At the r2SCAN level, a neutral Sn vacancy in Cs2SnBr4I2 (I4/mmm) (36-atom cell, from the pure elements) shows a formation energy of 3.98 eV. At the HSE06 level, KAsF6(11-20) (R-3m, rhombohedral) (15.0 Å film) shows a calculated min. direct gap of 8.139 eV. At the LDA level, Ta2AgAl3 (P63/mmc) shows a DOS within ~0.4 eV of EF of 0.310 states/eV per atom. At the HSE06 level, SrN(0 1 0) (C2/m, monoclinic) (9.3 Å film) shows a vacuum work function of 1.91 eV. According to BEEF-vdW, O(i) (q = 0) in LaThPt4Si4 (C2/m, monoclinic) (30-atom cell) has a DOS within ~0.4 eV of EF of 0.468 states/eV per atom. According to PBEsol+SOC, N(O) (4-fold site) in BaTiAs2O8 (P-3, trigonal) (1 in 24) has a total magnetization of the cell of 1 μB, a maximum spin magnetic moment on a single atom of 0.540 μB and a magnitude of the largest atomic orbital magnetic moment of 0.031 μB. At the PBEsol level, Sc2GeN (P63/mmc, hexagonal) shows a B0 of 131 GPa. According to r2SCAN+rVV10, Pt(Se) (q = 0) (next to 3 Sn) in SnPtSe4 (P-3m1, trigonal) (24-atom cell) has a DOS within ~0.4 eV of EF of 0.127 states/eV per atom. At the PBEsol+DMFT level, V(N) (q = 0) (next to 6 Mo) in TiMo3C2N2 (P3m1, trigonal) (32-atom cell) shows a largest local d moment surviving at long times in the paramagnet of 0.211 μB and a largest instantaneous d-electron local moment of 1.742 μB. At the PBEsol level, CaMgLa2(1 1 0) (P4mm, tetragonal) (13.0 Å film) shows a DOS within ~0.2 eV of EF of 1.288 states/eV per atom. At the MACE-MPA-0 (machine-learned potential) level, Sn(Te) (q = 0) (site 1 of 3) in ordered Sn0.8Ge0.2Te (C2/m, monoclinic) (30-atom cell, from the pure elements) shows a formation energy of 1.10 eV. According to r2SCAN+rVV10, Nb(Sb) (site 3 of 3) in hexagonal Sb2Te (1 in 24) has a unit-cell edge length a of 4.269 angstrom, a c of 17.78 angstrom, an average of the 3 shortest interatomic distances from the doping site of 2.780 angstrom and a relative variation of the volume per atom of -2.040 %. At the HSEsol level, YAl (Pm-3m, cubic) shows a DOS within ~0.2 eV of EF of 0.279 states/eV per atom and a mean Fermi velocity ⟨vF⟩ of 7.307 10⁵ m/s. According to HSE06, V(Co) (q = 0) in MnCoGe (P31m, trigonal) (27-atom cell) has a DOS within ~0.4 eV of EF of 0.192 states/eV per atom, a spin polarization near the Fermi level of 32.96 %, a total magnetization of the cell of 41.02 μB and a maximum spin magnetic moment on a single atom of 3.839 μB. According to r2SCAN, PdAuNiSn2(11-20) (P3m1, trigonal) (6.6 Å film) has a calculated band-gap energy of 0.00 eV. According to PET-OMat-S (machine-learned potential), a neutral Ta vacancy (site 1 of 2) in HfTa2VC3 (R3m) (28-atom cell, from the pure elements) has a formation energy of 4.58 eV. At the HSE12s level, LaIrSn3(1 0 0) (I4mm, tetragonal) (4.8 Å film) shows a vacuum work function of 4.08 eV. According to r2SCAN, LaCuS2(11-20) (P3m1, trigonal) (10.1 Å film) has an E_vac − E_VBM of 4.09 eV. According to HSE06, Sc(In) (q = 0) in ScPd5In2 (I4/mmm, tetragonal) (32-atom cell, from the pure elements) (remark: doubtful: it includes the strain energy of another functional's geometry) has a formation energy of -1.11 eV. At the PBEsol level, the (101) surface of Ti5Sb3 (I4/mcm) (7.2 Å film) shows a DOS within ~0.2 eV of EF of 1.122 states/eV per atom. At the TM level, a neutral Mg vacancy (site 1 of 3) in Mg3TiRh4 (P4/mmm) (32-atom cell) shows a DOS within ~0.4 eV of EF of 0.497 states/eV per atom. At the MACE-MPA-0+D3(BJ) (machine-learned potential) level, Rh substituting for Pt in TiPtS4 (P-3m1) (1 in 6) shows a substitution energy of -0.15 eV. According to HSE06, In2AlSb3(0 1 0) (Imm2, orthorhombic) (20.3 Å film) has an E_vac − E_VBM of 4.93 eV. According to WC, V(F) (q = 0) (site 3 of 3) in CsSc2F7 (Cmmm, orthorhombic) (30-atom cell) has a total magnetization of the cell of 1 μB and a maximum spin magnetic moment on a single atom of 0.175 μB.